First-principles data

BEEF-vdW gives the (010) surface of NiYb (Pnma) (9.7 Å film) (remark: doubtful: it includes the strain energy of another functional's geometry) a surface energy of 1.0 J/m2.